* amorphous indium-zinc oxide (1:2 In:Zn), O atom (neighbours Zn at 1.94 Å (which has 4 O), In at 2.10 Å (5 O), Zn at 2.15 Å (4 O), Zn at 2.18 Å (5 O), Zn at 2.26 Å (5 O)), defect-free, quenched sample 5, 1 eV broadening, energy scale calibrated to ZnO's measured peak: LAK with a full core hole on r²SCAN geometries (remark: such values missed their lab check; a learned potential made the glass) onset of the O K-edge absorption (where the cross-section reaches 0.25 Mb) 531.76 eV, centroid of the O K-edge absorption (over 528 to 548 eV) 538.55 eV, peak energy of the O K-edge absorption (1st of 3 peaks) 534.4 eV, peak energy of the O K-edge absorption (2nd of 3 peaks) 537.7 eV, peak energy of the O K-edge absorption (3rd of 3 peaks) 541.2 eV
* amorphous indium-zinc oxide (1:5 In:Zn), O atom (neighbours Zn at 1.98 Å (which has 4 O), Zn at 2.05 Å (4 O), Zn at 2.05 Å (4 O), In at 2.22 Å (5 O); 2.46 Å from the defect) at an O vacancy (charge +2; the missing O was bonded to 1 In and 3 Zn; nearest metals Zn at 2.2 Å, In at 2.3 Å, Zn at 2.3 Å, Zn at 2.5 Å and Zn at 3.3 Å), 1 eV broadening, energy scale calibrated to ZnO's measured peak: LAK with a full core hole on r²SCAN geometries (remark: such values missed their lab check; a learned potential made the glass) onset of the O K-edge absorption (where the cross-section reaches 0.25 Mb) 531.77 eV, centroid of the O K-edge absorption (over 528 to 548 eV) 538.16 eV, peak energy of the O K-edge absorption (the only peak) 535.2 eV
* amorphous indium-zinc oxide (1:3 In:Zn), O atom (neighbours Zn at 1.98 Å (which has 4 O), Zn at 2.04 Å (4 O), In at 2.20 Å (6 O), In at 2.24 Å (5 O)), defect-free, quenched sample 6, 1 eV broadening, energy scale calibrated to ZnO's measured peak: LAK with a full core hole on r²SCAN geometries (remark: such values missed their lab check; a learned potential made the glass) onset of the O K-edge absorption (where the cross-section reaches 0.25 Mb) 531.64 eV, centroid of the O K-edge absorption (over 528 to 548 eV) 538.23 eV, peak energy of the O K-edge absorption (1st of 3 peaks) 533.3 eV, peak energy of the O K-edge absorption (2nd of 3 peaks) 540.4 eV, peak energy of the O K-edge absorption (3rd of 3 peaks) 542.9 eV
* amorphous indium-gallium oxide (1:5 In:Ga), O atom (neighbours Ga at 1.87 Å (which has 4 O), Ga at 1.88 Å (4 O), Ga at 1.90 Å (4 O)), defect-free, quenched sample 3, rearranged to a lower form, 1 eV broadening, energy scale calibrated to ZnO's measured peak: r²SCAN with a full core hole (remark: such values missed their lab check; a learned potential made the glass) onset of the O K-edge absorption (where the cross-section reaches 0.25 Mb) 533.07 eV, centroid of the O K-edge absorption (over 528 to 548 eV) 538.66 eV, peak energy of the O K-edge absorption (1st of 3 peaks) 534.7 eV, peak energy of the O K-edge absorption (2nd of 3 peaks) 536.2 eV, peak energy of the O K-edge absorption (3rd of 3 peaks) 538.3 eV
* amorphous indium-zinc oxide (5:1 In:Zn), O atom (neighbours In at 2.08 Å (which has 6 O), In at 2.22 Å (6 O), Zn at 2.25 Å (5 O), In at 2.27 Å (6 O)), defect-free, quenched sample 2, 1 eV broadening, energy scale calibrated to ZnO's measured peak: r²SCAN with half a core hole (remark: such values missed their lab check; a learned potential made the glass) onset of the O K-edge absorption (where the cross-section reaches 0.25 Mb) 530.83 eV, centroid of the O K-edge absorption (over 528 to 548 eV) 538.37 eV, peak energy of the O K-edge absorption (1st of 5 peaks) 533.0 eV, peak energy of the O K-edge absorption (2nd of 5 peaks) 535.3 eV, peak energy of the O K-edge absorption (3rd of 5 peaks) 537.9 eV, peak energy of the O K-edge absorption (4th of 5 peaks) 540.3 eV
* amorphous In-Ga-Zn-O (In:Ga:Zn = 2:1:3), O atom (neighbours Ga at 1.93 Å (which has 4 O), Zn at 1.97 Å (4 O), Ga at 2.01 Å (5 O), Zn at 2.19 Å (5 O)), defect-free, quenched sample 2, 1 eV broadening, energy scale calibrated to ZnO's measured peak: LAK with a full core hole on r²SCAN geometries (remark: such values missed their lab check; a learned potential made the glass) onset of the O K-edge absorption (where the cross-section reaches 0.25 Mb) 532.74 eV, centroid of the O K-edge absorption (over 528 to 548 eV) 538.58 eV, peak energy of the O K-edge absorption (1st of 2 peaks) 534.8 eV, peak energy of the O K-edge absorption (2nd of 2 peaks) 539.5 eV
* a-InGaZnO$_4$ (low density, 5.24 g/cc), O atom (neighbours Zn at 1.91 Å (which has 3 O), Ga at 1.91 Å (3 O), Zn at 1.92 Å (4 O), Zn at 2.11 Å (4 O); 2.74 Å from the defect) at an O vacancy (charge 0; the missing O was bonded to 1 In, 1 Ga and 1 Zn; nearest metals In at 1.4 Å, Ga at 1.4 Å, Zn at 2.6 Å, Zn at 3.4 Å and Zn at 3.5 Å), 1 eV broadening, energy scale calibrated to ZnO's measured peak: LAK with a full core hole on r²SCAN geometries (remark: such values missed their lab check; a learned potential made the glass) onset of the O K-edge absorption (where the cross-section reaches 0.25 Mb) 532.18 eV, centroid of the O K-edge absorption (over 528 to 548 eV) 538.72 eV, peak energy of the O K-edge absorption (1st of 4 peaks) 535.1 eV, peak energy of the O K-edge absorption (2nd of 4 peaks) 537.1 eV, peak energy of the O K-edge absorption (3rd of 4 peaks) 541.6 eV, peak energy of the O K-edge absorption (4th of 4 peaks) 545.0 eV
* amorphous In-Ga-Zn-O (In:Ga:Zn = 3:2:1), O atom (neighbours Ga at 1.86 Å (which has 4 O), Ga at 2.02 Å (5 O), In at 2.12 Å (6 O), In at 2.18 Å (6 O)), defect-free, quenched sample 5, 1 eV broadening, energy scale calibrated to ZnO's measured peak: LAK with a full core hole on r²SCAN geometries (remark: such values missed their lab check; a learned potential made the glass) onset of the O K-edge absorption (where the cross-section reaches 0.25 Mb) 532.93 eV, centroid of the O K-edge absorption (over 528 to 548 eV) 538.88 eV, peak energy of the O K-edge absorption (1st of 2 peaks) 535.0 eV, peak energy of the O K-edge absorption (2nd of 2 peaks) 539.8 eV
* amorphous gallium-zinc oxide (5:1 Ga:Zn), O atom (neighbours Ga at 1.89 Å (which has 6 O), Ga at 1.89 Å (4 O), Ga at 1.94 Å (4 O)), defect-free, quenched sample 6, 1 eV broadening, energy scale calibrated to ZnO's measured peak: r²SCAN with half a core hole (remark: such values missed their lab check; a learned potential made the glass) onset of the O K-edge absorption (where the cross-section reaches 0.25 Mb) 532.42 eV, centroid of the O K-edge absorption (over 528 to 548 eV) 539.34 eV, peak energy of the O K-edge absorption (1st of 4 peaks) 535.6 eV, peak energy of the O K-edge absorption (2nd of 4 peaks) 537.1 eV, peak energy of the O K-edge absorption (3rd of 4 peaks) 542.9 eV, peak energy of the O K-edge absorption (4th of 4 peaks) 546.6 eV
* amorphous gallium-zinc oxide (1:2 Ga:Zn), O atom (neighbours Ga at 1.83 Å (which has 5 O), Zn at 1.92 Å (4 O), Zn at 1.93 Å (3 O); 2.93 Å from the defect) at an O vacancy (charge 0; the missing O was bonded to 1 Ga and 3 Zn; nearest metals Zn at 1.4 Å, Zn at 1.8 Å, Zn at 1.8 Å, Ga at 3.2 Å and Zn at 3.2 Å), 1 eV broadening, energy scale calibrated to ZnO's measured peak: LAK with a full core hole on r²SCAN geometries (remark: such values missed their lab check; a learned potential made the glass; includes a lasting rearrangement of the glass) onset of the O K-edge absorption (where the cross-section reaches 0.25 Mb) 532.43 eV, centroid of the O K-edge absorption (over 528 to 548 eV) 538.37 eV, peak energy of the O K-edge absorption (1st of 2 peaks) 535.2 eV, peak energy of the O K-edge absorption (2nd of 2 peaks) 544.5 eV
* amorphous form of In$_2$O$_3$, O atom (neighbours In at 2.10 Å (which has 6 O), In at 2.18 Å (5 O), In at 2.21 Å (5 O), In at 2.24 Å (6 O)), defect-free, quenched sample 7, 1 eV broadening, energy scale calibrated to ZnO's measured peak: r²SCAN with half a core hole (remark: such values missed their lab check; a learned potential made the glass) onset of the O K-edge absorption (where the cross-section reaches 0.25 Mb) 531.39 eV, centroid of the O K-edge absorption (over 528 to 548 eV) 538.42 eV, peak energy of the O K-edge absorption (1st of 2 peaks) 534.2 eV, peak energy of the O K-edge absorption (2nd of 2 peaks) 537.9 eV
* amorphous indium-gallium oxide (1:1 In:Ga), O atom (of a hydroxyl; neighbours In at 2.16 Å (which has 5 O), In at 2.36 Å (6 O); H at 0.976 Å; 0.98 Å from the defect) at interstitial H (charge +1; as a hydroxyl; nearest metals In at 2.6 Å, In at 2.6 Å, In at 3.0 Å, In at 3.4 Å and In at 3.4 Å), 1 eV broadening, energy scale calibrated to ZnO's measured peak: r²SCAN with a full core hole (remark: such values missed their lab check; a learned potential made the glass) onset of the O K-edge absorption (where the cross-section reaches 0.25 Mb) 533.04 eV, centroid of the O K-edge absorption (over 528 to 548 eV) 538.71 eV, peak energy of the O K-edge absorption (1st of 2 peaks) 535.5 eV, peak energy of the O K-edge absorption (2nd of 2 peaks) 538.5 eV
* amorphous In-Ga-Zn-O (In:Ga:Zn = 4:1:1), O atom (neighbours Ga at 1.88 Å (which has 4 O), In at 2.20 Å (5 O), In at 2.22 Å (6 O), In at 2.32 Å (6 O)), defect-free, quenched sample 7, 1 eV broadening, energy scale calibrated to ZnO's measured peak: r²SCAN with half a core hole (remark: such values missed their lab check; a learned potential made the glass) onset of the O K-edge absorption (where the cross-section reaches 0.25 Mb) 532.42 eV, centroid of the O K-edge absorption (over 528 to 548 eV) 538.51 eV, peak energy of the O K-edge absorption (1st of 3 peaks) 534.1 eV, peak energy of the O K-edge absorption (2nd of 3 peaks) 537.2 eV, peak energy of the O K-edge absorption (3rd of 3 peaks) 540.4 eV
* amorphous gallium-zinc oxide (1:5 Ga:Zn), O atom (neighbours Ga at 1.77 Å (which has 3 O), Zn at 1.96 Å (4 O), Zn at 2.02 Å (4 O); 1.86 Å from the defect) at an O vacancy (charge +2; the missing O was bonded to 1 Ga and 2 Zn; nearest metals Zn at 2.0 Å, Ga at 2.0 Å, Zn at 2.5 Å, Zn at 3.2 Å and Ga at 3.2 Å), 1 eV broadening, energy scale calibrated to ZnO's measured peak: LAK with a full core hole on r²SCAN geometries (remark: such values missed their lab check; a learned potential made the glass) onset of the O K-edge absorption (where the cross-section reaches 0.25 Mb) 530.74 eV, centroid of the O K-edge absorption (over 528 to 548 eV) 538.57 eV, peak energy of the O K-edge absorption (1st of 5 peaks) 532.2 eV, peak energy of the O K-edge absorption (2nd of 5 peaks) 534.3 eV, peak energy of the O K-edge absorption (3rd of 5 peaks) 537.3 eV, peak energy of the O K-edge absorption (4th of 5 peaks) 543.0 eV
* amorphous In-Ga-Zn-O (In:Ga:Zn = 3:1:1), O atom (neighbours In at 1.99 Å (which has 4 O), In at 2.12 Å (5 O), In at 2.13 Å (6 O)), defect-free, quenched sample 6, 1 eV broadening, energy scale calibrated to ZnO's measured peak: r²SCAN with a full core hole (remark: such values missed their lab check; a learned potential made the glass) onset of the O K-edge absorption (where the cross-section reaches 0.25 Mb) 531.15 eV, centroid of the O K-edge absorption (over 528 to 548 eV) 538.39 eV, peak energy of the O K-edge absorption (1st of 3 peaks) 533.8 eV, peak energy of the O K-edge absorption (2nd of 3 peaks) 537.9 eV, peak energy of the O K-edge absorption (3rd of 3 peaks) 545.4 eV
* amorphous In-Ga-Zn-O (In:Ga:Zn = 2:3:1), O atom (of a hydroxyl; neighbours Ga at 1.88 Å (which has 4 O), In at 2.15 Å (6 O); H at 0.988 Å; 0.99 Å from the defect) at interstitial H (charge +1; as a hydroxyl; nearest metals Ga at 2.4 Å, In at 2.5 Å, Ga at 2.5 Å, Ga at 2.8 Å and Ga at 3.0 Å), 1 eV broadening, energy scale calibrated to ZnO's measured peak: r²SCAN with a full core hole (remark: such values missed their lab check; a learned potential made the glass; includes a lasting rearrangement of the glass) onset of the O K-edge absorption (where the cross-section reaches 0.25 Mb) 533.77 eV, centroid of the O K-edge absorption (over 528 to 548 eV) 539.46 eV, peak energy of the O K-edge absorption (1st of 2 peaks) 535.5 eV, peak energy of the O K-edge absorption (2nd of 2 peaks) 538.2 eV
* amorphous In-Ga-Zn-O (In:Ga:Zn = 1:3:2), O atom (neighbours Ga at 1.87 Å (which has 4 O), Ga at 1.88 Å (4 O), In at 2.16 Å (5 O); 2.72 Å from the defect) at an O vacancy (charge +2; the missing O was bonded to 2 In and 1 Ga; nearest metals In at 2.2 Å, Ga at 2.8 Å, In at 3.0 Å, Zn at 3.2 Å and Ga at 3.3 Å), 1 eV broadening, energy scale calibrated to ZnO's measured peak: r²SCAN with half a core hole (remark: such values missed their lab check; a learned potential made the glass) onset of the O K-edge absorption (where the cross-section reaches 0.25 Mb) 531.74 eV, centroid of the O K-edge absorption (over 528 to 548 eV) 538.65 eV, peak energy of the O K-edge absorption (1st of 2 peaks) 535.6 eV, peak energy of the O K-edge absorption (2nd of 2 peaks) 537.9 eV
* amorphous Ga2O3, O atom (neighbours Ga at 1.90 Å (which has 4 O), Ga at 1.90 Å (4 O), Ga at 1.98 Å (5 O)), defect-free, quenched sample 8, 1 eV broadening, energy scale calibrated to ZnO's measured peak: LAK with a full core hole on r²SCAN geometries (remark: such values missed their lab check; a learned potential made the glass) onset of the O K-edge absorption (where the cross-section reaches 0.25 Mb) 532.99 eV, centroid of the O K-edge absorption (over 528 to 548 eV) 538.91 eV, peak energy of the O K-edge absorption (1st of 3 peaks) 534.9 eV, peak energy of the O K-edge absorption (2nd of 3 peaks) 538.4 eV, peak energy of the O K-edge absorption (3rd of 3 peaks) 547.1 eV
* amorphous indium-zinc oxide (2:1 In:Zn), O atom (neighbours Zn at 1.92 Å (which has 4 O), In at 2.05 Å (5 O), In at 2.12 Å (5 O); 2.5 Å from the defect) at an O vacancy (charge +2; the missing O was bonded to 3 In and 1 Zn; nearest metals In at 2.3 Å, In at 2.5 Å, In at 2.6 Å, In at 2.8 Å and Zn at 2.9 Å), 1 eV broadening, energy scale calibrated to ZnO's measured peak: r²SCAN with a full core hole (remark: such values missed their lab check; a learned potential made the glass; includes a lasting rearrangement of the glass) onset of the O K-edge absorption (where the cross-section reaches 0.25 Mb) 531.12 eV, centroid of the O K-edge absorption (over 528 to 548 eV) 538.45 eV, peak energy of the O K-edge absorption (1st of 5 peaks) 532.9 eV, peak energy of the O K-edge absorption (2nd of 5 peaks) 537.2 eV, peak energy of the O K-edge absorption (3rd of 5 peaks) 539.8 eV, peak energy of the O K-edge absorption (4th of 5 peaks) 542.1 eV
* amorphous In-Ga-Zn-O (In:Ga:Zn = 2:2:1), O atom (neighbours Zn at 1.90 Å (which has 3 O), In at 2.05 Å (5 O), Zn at 2.09 Å (4 O)), defect-free, quenched sample 7, 1 eV broadening, energy scale calibrated to ZnO's measured peak: r²SCAN with a full core hole (remark: such values missed their lab check; a learned potential made the glass) onset of the O K-edge absorption (where the cross-section reaches 0.25 Mb) 530.99 eV, centroid of the O K-edge absorption (over 528 to 548 eV) 538.33 eV, peak energy of the O K-edge absorption (1st of 4 peaks) 533.0 eV, peak energy of the O K-edge absorption (2nd of 4 peaks) 536.5 eV, peak energy of the O K-edge absorption (3rd of 4 peaks) 539.0 eV, peak energy of the O K-edge absorption (4th of 4 peaks) 545.5 eV
* amorphous In-Ga-Zn-O (In:Ga:Zn = 2:1:1), O atom (neighbours Ga at 1.86 Å (which has 4 O), In at 2.25 Å (4 O), Zn at 2.25 Å (4 O), In at 2.29 Å (6 O); 2.45 Å from the defect) at an O vacancy (charge 0; the missing O was bonded to 1 In, 1 Ga and 1 Zn; nearest metals Ga at 1.5 Å, In at 1.7 Å, Zn at 2.0 Å, Ga at 3.1 Å and Zn at 3.5 Å), 1 eV broadening, energy scale calibrated to ZnO's measured peak: LAK with a full core hole on r²SCAN geometries (remark: such values missed their lab check; a learned potential made the glass) onset of the O K-edge absorption (where the cross-section reaches 0.25 Mb) 531.78 eV, centroid of the O K-edge absorption (over 528 to 548 eV) 538.15 eV, peak energy of the O K-edge absorption (1st of 2 peaks) 533.6 eV, peak energy of the O K-edge absorption (2nd of 2 peaks) 542.3 eV
* amorphous In-Ga-Zn oxide (In:Ga:Zn = 1:4:1), O atom (neighbours Ga at 1.90 Å (which has 4 O), Ga at 1.99 Å (5 O), In at 2.14 Å (6 O), In at 2.60 Å (5 O); 2.51 Å from the defect) at an O vacancy (charge 0; the missing O was bonded to 1 In and 2 Ga; nearest metals Ga at 1.3 Å, In at 1.9 Å, Ga at 2.0 Å, Zn at 3.3 Å and Ga at 3.4 Å), 1 eV broadening, energy scale calibrated to ZnO's measured peak: LAK with a full core hole on r²SCAN geometries (remark: such values missed their lab check; a learned potential made the glass) onset of the O K-edge absorption (where the cross-section reaches 0.25 Mb) 531.53 eV, centroid of the O K-edge absorption (over 528 to 548 eV) 538.67 eV, peak energy of the O K-edge absorption (1st of 4 peaks) 533.6 eV, peak energy of the O K-edge absorption (2nd of 4 peaks) 537.6 eV, peak energy of the O K-edge absorption (3rd of 4 peaks) 539.7 eV, peak energy of the O K-edge absorption (4th of 4 peaks) 542.4 eV
* amorphous indium-gallium oxide (3:1 In:Ga), O atom (neighbours Ga at 1.85 Å (which has 4 O), In at 2.10 Å (6 O), In at 2.24 Å (6 O)), defect-free, quenched sample 5, 1 eV broadening, energy scale calibrated to ZnO's measured peak: r²SCAN with a full core hole (remark: such values missed their lab check; a learned potential made the glass) onset of the O K-edge absorption (where the cross-section reaches 0.25 Mb) 531.80 eV, centroid of the O K-edge absorption (over 528 to 548 eV) 538.04 eV, peak energy of the O K-edge absorption (1st of 4 peaks) 533.6 eV, peak energy of the O K-edge absorption (2nd of 4 peaks) 536.4 eV, peak energy of the O K-edge absorption (3rd of 4 peaks) 540.7 eV, peak energy of the O K-edge absorption (4th of 4 peaks) 545.0 eV
* amorphous In-Ga-Zn oxide (In:Ga:Zn = 1:1:2), O atom (neighbours Zn at 1.92 Å (which has 4 O), Zn at 2.01 Å (3 O), Zn at 2.07 Å (4 O), Zn at 2.13 Å (4 O); 2.49 Å from the defect) at an O vacancy (charge 0; the missing O was bonded to 1 In and 3 Zn; nearest metals In at 1.6 Å, Zn at 1.8 Å, Zn at 2.3 Å, Zn at 2.4 Å and Ga at 3.6 Å), 1 eV broadening, energy scale calibrated to ZnO's measured peak: r²SCAN with a full core hole (remark: such values missed their lab check; a learned potential made the glass) onset of the O K-edge absorption (where the cross-section reaches 0.25 Mb) 531.91 eV, centroid of the O K-edge absorption (over 528 to 548 eV) 538.41 eV, peak energy of the O K-edge absorption (1st of 2 peaks) 533.7 eV, peak energy of the O K-edge absorption (2nd of 2 peaks) 540.7 eV